DFT results

[r2SCAN+rVV10] wurtzite GaN with 4.17% of the anions replaced by P, stress-free, Ga48P2N46 cell, single domain: clamped-ion term e33^(0) = -0.86 C/m2, relaxed-ion minus clamped-ion piezoelectric constant e33 = 1.62 C/m2, clamped-ion elastic constant C33 = 450 GPa
[r2SCAN+rVV10] otherwise H-terminated Si(001)-(2×1), reaction Cl* + H* → HCl(g) (recombinative desorption) at the two atoms of one dimer (Ge-Cl and Ge-H), 2.36 nm² cell (remark: not checked against measurements): reaction energy ΔEr to the isolated products = 2.21 eV, ΔE_rxn (adsorbed products, before desorption) = 1.88 eV, E_des (product) = 0.34 eV
[DFT-r2SCAN] InGaZnO4 (R3m) with Sn on 6.25% of the Zn sites (7.7×10²⁰ cm⁻³), crystal with Ga and Zn in separate layers, periodic array of neutral dopants, at the undoped r2SCAN lattice, no spin-orbit coupling (remark: not checked against measurements): calculated forbidden energy gap of the dopant-free host = 1.746 eV
[r2SCAN+rVV10] sphalerite-structure GaN:(Ca,Ta) with 33.3 at.% Ca and 16.7 at.% Ta relative to all cations, stress-free, one quasi-random Ga24Ca16Ta8N48 cell (remark: not checked against measurements): energy above the wurtzite phase = 48.9 meV per formula unit
[HSE06-D3(BJ)//r2SCAN+rVV10] bare amorphous InGaZnO4, reaction SiH2Cl2 → SiH2Cl* + Cl* (dissociative adsorption), 1.16 nm² cell (remark: not checked against measurements; one patch of a glass that a learned potential made): reaction energy ΔEr with respect to the isolated reactants = -2.79 eV, reaction energy (from the separated reactants to the product, at the best site found) = -3.07 eV
[RPBE] Sn solute at the Σ13 (510)/[001] symmetrical tilt grain boundary of bcc Mo, one solute atom per 0.76 nm² (remark: only its sign in r2SCAN was checked against measurements): change in Griffith work of interfacial separation per solute atom (Rice-Wang, negative if embrittling), solute at the energetically preferred site on either fracture surface = -1.64 eV
[rev-vdW-DF2] substitutional Ag on the Sn site in freestanding SnO monolayer: stable charge state at midgap Fermi level = -1 e
[RPBE//rev-vdW-DF2] the reaction cyclo[CCHCHCHCH]* + O* → cyclo[CCCHCHCH]* + OH* on Rh(211): activation energy Ea (reference: reactants adsorbed separately) = 1.71 eV